Q: What does HSE give for a Pd$_{Au}$ center (next to 11 Au and 1 Ti) in tetragonal Au$_8$Ti in No. 139 (1 in 24)?
A: The substitution energy is -0.57 eV.

Q: What does HISS give for a V$_{Mo}^{0}$ center in trigonal Al$_3$Zn$_9$Mo$_2$ in No. 164 (42-atom cell)?
A: The density of states within about 0.4 eV of the Fermi level is 0.225 states/eV per atom.

Task: estimate the DFT-LDA result for a freestanding sheet of rhombohedral ZrSHCl in No. 160 (2 layers) (remark: doubtful).
Answer: electron affinity 6.15 eV

Q: What does MS-B86bl give for a (001)-oriented film of MnSnAgTe$_3$ (about 9 Å thick (on the ordered crystal's own axes))?
A: The density of states within about 0.2 eV of the Fermi level is 0.227 states/eV per atom, the spin polarisation near the Fermi level is 92.10 % and the largest spin moment on one atom is 3.982 μB.

Q: What does r²SCAN give for monoclinic Ta$_3$Hf$_2$Si$_4$ in No. 14?
A: The density of states within about 0.4 eV of the Fermi level is 0.319 states/eV per atom.

Q: What does HSE give for a Pb$_{Co}^{0}$ center in trigonal Co$_2$PbF$_6$ in No. 162 (27-atom cell) (remark: doubtful: the result may owe much to the strain of another method's geometry)?
A: The calculated widest gap near the Fermi level is 3.093 eV and the calculated gap between filled and empty levels is 3.093 eV.

Task: estimate the GGA-PBEsol result for a Ga$_{Co}$ center (6-fold site) in cubic Co$_7$Ti$_4$Ge$_6$ in No. 229 (1 in 14).
Answer: density of states within about 0.4 eV of the Fermi level 0.889 states/eV per atom

Task: estimate the HISS result for the tetragonal Sn$_4$FeMn (1 0 0) surface in No. 97 (6.5 Å film) (remark: doubtful: it includes the strain energy of another functional's geometry).
Answer: surface energy 0.93 J/m²